First-principles data

Compound; Case; Method; Remark; Result
aqueous Ge–H oxidation of Ge, modeled by the cluster Ge(GeH3)3-H, with ClO⁻ as the oxidizing agent; 3 additional explicit water molecules, 1 M etchant, single-step oxidation; LC-ωPBE-D3(BJ)/SMD//B3LYP-D4; this method missed its lab check; "free energy of the pre-reaction complex with respect to the isolated reactants at 25 °C 29.5 kJ mol⁻¹; Gibbs energy of the transition state relative to the separated reactants (Ge-O forms, H-O forms, Ge-H breaks and O-Cl breaks, 25 °C) 130.0 kJ/mol; ΔGPC relative to isolated reactants (T = 25 °C) -309.1 kJ mol⁻¹"
interstitial oxygen just below the rhodium (100) surface; O in its lowest-energy position at 2.15–4.3 Å depth, 1.7 atoms nm⁻²; rev-vdW-DF2; -; "height of the oxygen atom over the uppermost atoms of the pristine surface -2.70 Å; nearest-neighbor O–Rh distance 1.92 Å; partial charge on O from Bader analysis -0.81 e"